When the reaction Al(DME)* + 3 F* → Al vacancy + AlF3(DME)(g) (DME = 1,2-dimethoxyethane) at a top Al atom (originally bonded to 5 F) on 5-coordinate surface site on α-AlF₃(01-12) (1.92 nm² cell) is calculated with r²SCAN+rVV10 (remark: not checked against measurements), the desorption energy of the volatile etch product is 6.68 eV.

When the reaction Zr(NMe2)3* + F* → Zr vacancy + ZrF(NMe2)3(g) at a top Zr atom (originally bonded to 6 F) on a-ZrF₄ (1.39 nm² cell) is calculated with RPBE//r²SCAN+rVV10 (remark: not checked against measurements; a state may be metastable; one site of one small amorphous model), the desorption energy of the volatile etch product is 0.90 eV.

We ran rev-vdW-DF2//r²SCAN+rVV10 on the reaction Zr(CF3COO)2* + 2 F* → Zr vacancy + ZrF2(CF3COO)2(g) at a top Zr atom (originally bonded to 6 F; already out on the surface, 6.4 Å from its lattice site) on fluorinated monoclinic ZrO2(-111), with 18.0 F per nm² (in a rebuilt form of the surface, 1.33 nm² cell) (remark: not checked against measurements; the surface has many rebuilt forms, and lower ones may exist; the surface is metastable, as it has a lower form) and found that its desorption energy of the volatile etch product is 2.95 eV.

When the reaction NiH* + F* → Ni vacancy + NiHF(g) at a top Ni atom (originally bonded to 5 F) on NiF₂(110) slab (1.20 nm² cell) is calculated with ωB97M-V//r²SCAN+rVV10 (remark: not checked against measurements; a structure isn't fully relaxed), the desorption energy of the volatile etch product is 5.25 eV.

We ran r²SCAN+rVV10 on the reaction ZrH3* + F* → Zr vacancy + ZrH3F(g) at a top Zr atom (originally bonded to 6 F) on (-111) crystal plane of beta-phase ZrF₄, as a surface (1.80 nm² cell) (remark: not checked against measurements) and found that its desorption energy of the volatile etch product is 3.32 eV.

We ran HSE06-D3(BJ)//r²SCAN+rVV10 on the reaction Cu(OCH3)* → Cu vacancy + Cu(OCH3)(g) at a top Cu atom (originally bonded to 3 Cl) on CuCl(110) slab (1.60 nm² cell) (remark: not checked against measurements; the whole slab distorted, so it may not be the real surface) and found that its desorption energy of the volatile etch product is 3.18 eV.

We ran RPBE//r²SCAN+rVV10 on the reaction Sn(dmae)2* + 2 F* → Sn vacancy + SnF2(dmae)2(g) (dmae = 2-dimethylaminoethoxide) at a top Sn atom (originally bonded to 6 F) on SnF₄(001) slab (1.65 nm² cell) (remark: not checked against measurements) and found that its desorption energy of the volatile etch product is 0.92 eV.

We ran rev-vdW-DF2//r²SCAN+rVV10 on the reaction Sn(SCH3)4* → Sn vacancy + Sn(SCH3)4(g) at a top Sn atom (originally bonded to 5 O and 1 F) on fluorine-terminated rutile SnO₂(110) at 9.3 F nm⁻² (1.29 nm² cell) (remark: not checked against measurements; a state may be metastable; sensitive to the slab's thickness) and found that its desorption energy of the volatile etch product is 2.15 eV.

When the reaction Sr(CH3COO)* + F* → Sr vacancy + SrF(CH3COO)(g) at a top Sr atom (originally bonded to 7 F) on SrF₂(111) slab (1.29 nm² cell) is calculated with HSE06-D3(BJ)//r²SCAN+rVV10 (remark: not checked against measurements), the desorption energy of the volatile etch product is 6.16 eV.